First-principles data

compound & space group & system & method & remark & result \\
\hline
NaBS2O8 & P2/c, monoclinic & hydrogen at an interstitial site (H_i), under the most favorable growth conditions for the defect & r2SCAN with HSE06 band edges & - & formation energy in the +1 charge state with the Fermi level at the valence band maximum -2.03 eV; formation energy in the 0 charge state with the Fermi level at the valence band maximum 2.94 eV; formation energy in the -1 charge state with the Fermi level at the valence band maximum 7.41 eV \\
Fe3Sr2O3Se2 & Pbam, orthorhombic & (100) surface, top layer O, then Fe and SrSe, from the bulk band edges & HSE06 hybrid DFT & - & electron affinity 1.78 eV \\
AgHg2GaS4 & I-42m & (110) surface, ending in S over 2 Hg and, on the other side, ending in AgGaS2 over S & r2SCAN meta-GGA & - & averaged surface energy E_surf 0.35 J m⁻²; mean tensile surface stress τ (in-plane average) 0.4 N/m \\
AgPS & Pnma, orthorhombic & bromine atom occupying a sulfur lattice site (Br_S) & HSE06 hybrid DFT & - & trap level Et − Ev (+1/0) 0.49 eV; trap depth Ec − Et (+1/0) 0.40 eV; trap level Et − Ev (0/−1) 0.60 eV; trap depth Ec − Et (0/−1) 0.29 eV \\
dolomite-type MgSnB2O6 & - & (10-14) surface, top layer 2 O, then MgSnB2O2 & r2SCAN meta-GGA & - & surface formation energy 1.06 J m⁻² \\
zinc-blende ZnS & F-43m, cubic & vacancy-mediated indium diffusion on the zinc sublattice, q = -1 & r2SCAN meta-GGA & - & Em (3D) 1.42 eV; highest saddle-point energy for solute jumps 0.93 eV \\
orthorhombic inverse perovskite Sr3SiO & - & oxygen vacancy (V_O) & r2SCAN+rVV10 with HSE06 band edges & further charges may be stable & zero-phonon line (ZPL) for hole capture at q = 0 0.47 eV; lattice relaxation energy for hole capture by the 0 charge state 0.27 eV; average phonon energy ⟨ħω⟩ for hole trapping at a defect of charge 0 25 meV; lower-bound Huang-Rhys factor for capture of a hole by the defect with charge 0 10.6; classical nonradiative hole-trapping barrier (defect charge 0 before capture) 0.04 eV \\
chalcopyrite MgGeP2 & - & hydrogen at an interstitial site (H_i) & r2SCAN with HSE06 band edges & - & zero-phonon line (ZPL) for hole capture at q = -1 1.22 eV; lattice relaxation energy for hole capture by the -1 charge state 0.90 eV \\